Simulation summary

Within DFT-HSE06, S on O's site next to Si on Hf's site in monoclinic HfO2 (P21/c) (remark: S_O–Si_Hf(+4) has rearranged away from the named sites; a level of S_O–Si_Hf may be missing) is found to have an association energy (> 0 is attractive) for S_O[+4] + Si_Hf[0] → (S_O–Si_Hf)[+4] of 3.62 eV.
Within DFT-r2SCAN, the Si-O pair (Si_Hf–O_i) in HfZrO4 (Pc) (ordered alloy) is found to have an association energy (> 0 is attractive) for Si_Hf[0] + O_i[0] → (Si_Hf–O_i)[0] of 0.86 eV and an association energy (> 0 is attractive) for Si_Hf[0] + O_i[-2] → (Si_Hf–O_i)[-2] of 0.99 eV.
Within DFT-r2SCAN, the In-Se pair (In_Si–Se_Si) in c-Si is found to have an association energy (> 0 is attractive) for In_Si[-1] + Se_Si[+2] → (In_Si–Se_Si)[+1] of 1.56 eV and an association energy (> 0 is attractive) for In_Si[-1] + Se_Si[+1] → (In_Si–Se_Si)[0] of 1.17 eV.
Within DFT-r2SCAN, S on C's site next to interstitial H in 4H-SiC (P63mc) is found to have an association energy (> 0 is attractive) for S_C[+2] + H_i[-1] → (S_C–H_i)[+1] of 1.64 eV.